Simulation summary

Within optB88-vdW//rev-vdW-DF2, CHC* dissociation to C2* + H* on the (110) face of the γ phase of TiAl, Al-terminated (remark: the same calculation in rev-vdW-DF2 missed its lab check) is found to have a barrier height from the adsorbed reactant to the transition state of 1.25 eV.
the reaction cyclo[CH2CH2CH2CH2CH2CH2CH2CH2]* → cyclo[CH2CH2CH2CH2CH2CH2CH2CH]* + H* on Rh(111) was studied in optB88-vdW//rev-vdW-DF2 (remark: the same calculation in rev-vdW-DF2 missed its lab check), where its barrier height from the adsorbed reactant to the transition state equals 0.79 eV and its Ea,app (from the gas-phase reactant) equals -0.20 eV.
the reaction H2* → 2 H* on Pt(111) was studied in RPBE//rev-vdW-DF2 (remark: the path may rise further; probably too high; it probably has a faster way to split; only an estimate, as no saddle converged), where its barrier height from the adsorbed reactant to the transition state equals 0.12 eV and its Ea,app (from the gas-phase reactant) equals 0.16 eV.
the formation of atomic silicon and hexafluoroacetylacetonate from SiOC(CF3)(CHC(CF3)(O)) on Cu(111) (all species adsorbed) (hfac: hexafluoroacetylacetonate) was studied in RPBE//rev-vdW-DF2 (remark: only an estimate, as no saddle converged; the top lies below the separated reactants or products), where its barrier height from the adsorbed reactant to the transition state equals -0.08 eV.
Within rev-vdW-DF2, the reaction MoO2(NH3)Br* → MoO2Br* + NH3* on Mo/N-terminated β-Mo2N(001) (remark: this method missed its lab check) is found to have a barrier height from the adsorbed reactant to the transition state of 0.69 eV.
Within rev-vdW-DF2, the surface reaction SiI3CH2CHCH2_ads → SiI2CH2CHCH2_ads + I_ads on CoSi(100), Co/Si termination (remark: this method missed its lab check) is found to have a barrier height from the adsorbed reactant to the transition state of 0.18 eV and an Ea,app (from the gas-phase reactant) of -2.22 eV.
the reaction MoCp(CO)2(NO)* → Mo(cyclo[CCHCHCHCH])(CO)2(NO)* + H* on Mo(110) precovered with 4.6 H per nm² (1.75 nm² cell) was studied in rev-vdW-DF2 (remark: this method missed its lab check on clean surfaces' barriers; the barrier may be too high, as the path starts above the reactants' lowest state), where its barrier height from the adsorbed reactant to the transition state equals 1.54 eV, its Ea,app (from the gas-phase reactant) equals -4.54 eV and its TS energy shift, covered minus clean surface, gas-referenced equals -0.41 eV.
Within r²SCAN+rVV10//rev-vdW-DF2, the reaction CCHCC(C)O* → CCHC* + CCO* on Ir(211) (remark: the same calculation in rev-vdW-DF2 missed its lab check) is found to have a barrier height from the adsorbed reactant to the transition state of 0.98 eV.
Within optB88-vdW//rev-vdW-DF2, the splitting of CH2OH* into CH2* and OH* on the scandium/silicon-terminated (010) face of ScSi (c the shortest axis, b the longest) (remark: the same calculation in rev-vdW-DF2 missed its lab check) is found to have a barrier height from the adsorbed reactant to the transition state of 0.59 eV.
Within optB88-vdW//rev-vdW-DF2, the reaction Hf(Cp)* → Hf(cyclo[CCHCHCHCH])* + H* on Si-terminated HfSi(210) (axes b < c < a) (remark: the same calculation in rev-vdW-DF2 missed its lab check) is found to have a barrier height from the adsorbed reactant to the transition state of 1.00 eV.
the reaction Ti(NH)F* → TiNF* + H* on N/Ti-terminated TiN(100) was studied in optB88-vdW//rev-vdW-DF2 (remark: the same calculation in rev-vdW-DF2 missed its lab check; the barrier may be too low, as DFT didn't follow the whole path), where its barrier height from the adsorbed reactant to the transition state equals 1.03 eV.
Within optB88-vdW//rev-vdW-DF2, the reaction Ni(CO)4* → Ni(CO)3* + CO* on Al/Ni-terminated NiAl(110) precovered with 6.4 CO per nm² (0.94 nm² cell) (remark: the same calculation in rev-vdW-DF2 missed its lab check on clean surfaces' barriers) is found to have a barrier height from the adsorbed reactant to the transition state of 0.47 eV.
the surface reaction SiCl3CH2CHCH2_ads → SiCl2CH2CHCH2_ads + Cl_ads on NiSi(111), Ni/Si termination was studied in RPBE//rev-vdW-DF2, where its barrier height from the adsorbed reactant to the transition state equals 1.11 eV and its Ea,app (from the gas-phase reactant) equals 0.54 eV.
Within r²SCAN+rVV10//rev-vdW-DF2, the reaction SiClOH* → OH* + SiCl* on Ru/Si-terminated CsCl-type RuSi(110) (remark: the same calculation in rev-vdW-DF2 missed its lab check) is found to have a barrier height from the adsorbed reactant to the transition state of 1.35 eV.
the reaction Ru(C2H5)Cp(CO)* → RuCp(CO)* + C2H5* on Ru(10-11) was studied in r²SCAN+rVV10//rev-vdW-DF2 (remark: the same calculation in rev-vdW-DF2 missed its lab check; a bond is so stretched that an adsorbate may be little more than its pieces; the barrier may be far too high, as the path may not begin at the reactant's lowest pose; the path may not begin at the reactant's pose), where its barrier height from the adsorbed reactant to the transition state equals 1.05 eV.
Within rev-vdW-DF2, the reaction Co(CH2CHCH2)* → Co* + CH2CHCH2* on Si-terminated CoSi2(111) precovered with 16.1 Si per nm² (1.12 nm² cell) (remark: this method missed its lab check on clean surfaces' barriers) is found to have a barrier height from the adsorbed reactant to the transition state of 0.89 eV, an Ea,rev (from separately adsorbed products) of 0.61 eV and a TS energy shift, covered minus clean surface, gas-referenced of 0.43 eV.
Within RPBE//rev-vdW-DF2, SiClI3_ads → SiClI2_ads + I_ads on silicon-terminated NiSi2(111) (remark: the reactant is unbound in this method, so this means little) is found to have a barrier height from the adsorbed reactant to the transition state of 0.38 eV.
Within rev-vdW-DF2, the dissociation of adsorbed AlH(CH3)F into adsorbed AlHF and CH3 on the Al-terminated Al3Ta(110) surface (remark: this method missed its lab check) is found to have a barrier height from the adsorbed reactant to the transition state of 0.87 eV and an Ea,app (from the gas-phase reactant) of -1.15 eV.
Within rev-vdW-DF2, the surface reaction HCOOH_ads → COOH_ads + H_ads on single-crystal Co(0001) (remark: this method missed its lab check; the barrier may be far too high, as the path may not begin at the reactant's lowest pose) is found to have a barrier height from the adsorbed reactant to the transition state of 0.40 eV and an Ea,app (from the gas-phase reactant) of -0.25 eV.
the surface reaction WO2(C2H4)Cl_ads → WO2Cl_ads + C2H4_ads over W(110) was studied in optB88-vdW//rev-vdW-DF2 (remark: the same calculation in rev-vdW-DF2 missed its lab check), where its barrier height from the adsorbed reactant to the transition state equals 0.78 eV.
the reaction TiBr4* → TiBr3* + Br* on Si-terminated C54-TiSi2(111) precovered with 17.6 Ti per nm² (1.36 nm² cell) was studied in RPBE//rev-vdW-DF2 (remark: the program warned about an electronic state; it may split as it lands), where its barrier height from the adsorbed reactant to the transition state equals 0.01 eV.
the reaction CHOH* → COH* + H* on Si-terminated NbSi2(10-12) was studied in RPBE//rev-vdW-DF2 (remark: the surface itself rearranges), where its barrier height from the adsorbed reactant to the transition state equals 0.61 eV.
loss of one O atom from adsorbed HCHO to the surface, forming CH2* and O*, on Al-terminated CuAl2(001) (θ phase) was studied in r²SCAN+rVV10//rev-vdW-DF2 (remark: the same calculation in rev-vdW-DF2 missed its lab check), where its barrier height from the adsorbed reactant to the transition state equals 0.77 eV and its Ea,app (from the gas-phase reactant) equals -2.07 eV.
the dissociation of adsorbed CCCCC into adsorbed CCC and C2 on the Al-terminated Al3Ti(110) surface was studied in optB88-vdW//rev-vdW-DF2 (remark: the same calculation in rev-vdW-DF2 missed its lab check), where its barrier height from the adsorbed reactant to the transition state equals 1.04 eV.
Within r²SCAN+rVV10//rev-vdW-DF2, the cyclo[CH(SiCl2)CHCHCHCH](a) → cyclo[CH(SiCl)CHCHCHCH](a) + Cl(a) step on a TaSi2(10-12) slab with Si termination (remark: the same calculation in rev-vdW-DF2 missed its lab check) is found to have a barrier height from the adsorbed reactant to the transition state of 0.34 eV.
Within r²SCAN+rVV10//rev-vdW-DF2, the elementary step cyclo[C(CH)CCHCHCH]* → cyclo[C(C)CCHCHCH]* + H* on the Al/Sc-terminated Al3Sc(111) surface (remark: the same calculation in rev-vdW-DF2 missed its lab check) is found to have a barrier height from the adsorbed reactant to the transition state of 1.41 eV.
Within RPBE//rev-vdW-DF2, the reaction C2* → 2 C* on Si-terminated tetragonal WSi2(112) (remark: the surface itself rearranges) is found to have a barrier height from the adsorbed reactant to the transition state of 1.85 eV.
Within rev-vdW-DF2, the surface reaction CH3C(CH)CH2_ads → CH3C(CH)CH_ads + H_ads on RhAl(110), Al/Rh termination (remark: this method missed its lab check) is found to have a barrier height from the adsorbed reactant to the transition state of 0.57 eV.
Within optB88-vdW//rev-vdW-DF2, the reaction Ni(Me-amd)2* → Ni(Me-amd)* + Me-amd* on Ni-terminated δ-Ni2Si(100) (axes b < a < c) precovered with 6.4 CH3 per nm² (1.57 nm² cell, Me-amd: N,N'-dimethylacetamidinate) (remark: the same calculation in rev-vdW-DF2 missed its lab check on clean surfaces' barriers; the surface itself rearranges; the layer rearranges into a higher form than its reference, and a lower one may exist; the barrier may be too high, as the path starts above the reactants' lowest state; the saddle has no imaginary mode on a rigid slab; DFT didn't follow the whole path; the saddle is mainly another motion than the bond's breaking) is found to have a barrier height from the adsorbed reactant to the transition state of 0.85 eV.
the cyclo[CH2CH2CH2CHCH](a) → cyclo[CH2CH2CHCHCH](a) + H(a) step on a Mo3Si(110) slab with Si termination was studied in RPBE//rev-vdW-DF2 (remark: the reactant is unbound in this method, so this means little), where its barrier height from the adsorbed reactant to the transition state equals 0.88 eV.
the reaction CH2C* → CH2* + C* on Si-terminated IrSi(011) (axes b < a < c) was studied in optB88-vdW//rev-vdW-DF2 (remark: the same calculation in rev-vdW-DF2 missed its lab check; the barrier may be too low, as DFT didn't follow the whole path), where its barrier height from the adsorbed reactant to the transition state equals 1.99 eV.
Within rev-vdW-DF2, Rh(CH2CHCH2)(CO)2(ads) → Rh(CH2CHCH2)(CO)(ads) + CO(ads) on RhSi(011) with Si termination, MnP structure type, axes b < a < c (remark: this method missed its lab check) is found to have a barrier height from the adsorbed reactant to the transition state of 0.50 eV and an Ea,app (from the gas-phase reactant) of -2.33 eV.